{"formula": "a-SiO2 with 4.1 OH/nm²", "case": "etch step (*O)2SiF(OH) + HF(g) + H2O(g) → (*O)SiF2(OH) + *OH + H2O(g) (HF breaking the Si-O back bond, with H2O as the proton's relay), site with one Si atom initially bonded to one F (1.59 Å) and three O (1.59, 1.61, 1.63 Å), 1.45 nm² surface cell", "xc": "ωB97M-V//r2SCAN+rVV10 with a CCSD(T) cluster correction", "remark": "not checked against measurements; a better way to the gas may need less; one patch of a glass that a learned potential made; one site of one small amorphous model; the reference surface relaxed to a lower form; the surface is metastable, as it has a lower form", "ΔE_des of the gaseous product [eV]": 0.64}